Crystal & Symmetry & Functional & Density of states within about 0.2 eV of the Fermi energy [states/eV per atom] \\
\hline
orthorhombic N3 W1 Zr2 & Immm & PBEsol+SOC & 0.386 \\